formula & space group & functional & mean atomic volume [Å3/atom] \\
\hline
Ba2Bi2O2Te3 & C2/m & r²SCAN+rVV10 & 30 \\
Sr3Si2P4 & C2/c & r²SCAN+rVV10 & 25 \\
manganous ferrocyanide & P-31m & r2SCAN meta-GGA & 13 \\
AgRhS2 & P21/m & r2SCAN meta-GGA & 19 \\